DFT results

Calculations on LaCoN3 (space group P-1) with DFT (r2SCAN) yield a quadrupole coupling size (Co) of 47.5 MHz and a highest NQR line (Co) of 9.23 MHz. With r²SCAN+rVV10, we obtain for antifluorite K2PtCl6 (space group Fm-3m) a calculated band gap of 1.95 eV. Calculations on orthorhombic NdRhGe2 (space group No. 63) with DFT (r2SCAN) yield a reflectance (450 nm) of 38 %, a reflectance (550 nm) of 46 %, a reflectance (633 nm) of 52 % and a reflectance (650 nm) of 52 %. Calculations on rhombohedral Ba3Pd2Ag7 (space group No. 166) with DFT (r2SCAN) yield a colour CIELAB (L*) of 77, a colour CIELAB (a*) of 1, a colour CIELAB (b*) of 5 and a colour CIELAB (C*) of 5. With r²SCAN+rVV10, we obtain for Cs5ClF4 (space group C2/m) a volume of 28.9 Å³ per atom. With DFT (r2SCAN), we obtain for tetragonal NiIr8 (space group No. 139) a mean Bader charge (Ni) of 0.32 e and a mean Bader charge (Ir) of -0.04 e. With r²SCAN+U, we obtain for trigonal Ac3Be2CrO8 (space group No. 164) a volume of 12.4 Å³ per atom. Calculations on monoclinic rubidium strontium phosphate (space group No. 11) with r²SCAN shifted to the HSE06 gap yield a refractive index at long wavelengths of 1.58, an electronic permittivity of 2.49, a refractive index at 589 nm of 1.59, a birefringence at long wavelengths of 0.020, a birefringence at 589 nm of 0.021 and a Abbe number of 72. Calculations on tetragonal W2FeB2 (space group No. 127) with DFT (r2SCAN) yield a field gradient Vzz (W) of -2.04 ×10²¹ V/m², a field gradient's asymmetry (W) of 0.36, a field gradient Vzz (Fe) of -1.10 ×10²¹ V/m², a field gradient's asymmetry (Fe) of 0.00, a field gradient Vzz (B) of -0.36 ×10²¹ V/m² and a field gradient's asymmetry (B) of 0.00. With DFT (r2SCAN), we obtain for monoclinic potassium molybdate (space group No. 12) a gap slope with pressure of 11.1 meV/GPa, a calculated gap slope with log volume of -0.35 eV, a calculated least direct gap slope with log volume of -0.18 eV and a hydrostatic bulk modulus of 31.9 GPa. With r²SCAN+rVV10, we obtain for trigonal BaCaNi3 (space group No. 156) a magnetic moment of 0.09 μB per atom. With r²SCAN+rVV10, we obtain for rhombohedral Rb3U3VS8 (space group No. 166) a nearest neighbours (V–S) of 2.61 Å, a nearest neighbours (U–S) of 2.73 Å and a nearest neighbours (Rb–S) of 3.28 Å. With DFT (r2SCAN), we obtain for cubic ThRu4P12 (space group No. 204) a mean Bader basin volume (Th) of 19.9 Å³, a mean Bader basin volume (Ru) of 14.8 Å³ and a mean Bader basin volume (P) of 15.3 Å³. Calculations on Hf3Cu4Si6 (space group I4/mmm) with DFT (r2SCAN) yield a mean Bader basin volume (Hf) of 13.6 Å³, a mean Bader basin volume (Cu) of 12.3 Å³ and a mean Bader basin volume (Si) of 16.6 Å³. Calculations on SrCoO3 (space group Pna21) with r²SCAN+U yield a mean spins with what they induce (Co) of 1 μB. With r²SCAN+rVV10, we obtain for Y5BiTe5 (space group C2/m) a states at the Fermi level per eV per atom of its element (Y 4d) of 0.61, a states at the Fermi level per eV per atom of its element (Bi 6s) of 0.003, a states at the Fermi level per eV per atom of its element (Bi 6p) of 0.084, a states at the Fermi level per eV per atom of its element (Te 5s) of 0.002 and a states at the Fermi level per eV per atom of its element (Te 5p) of 0.060.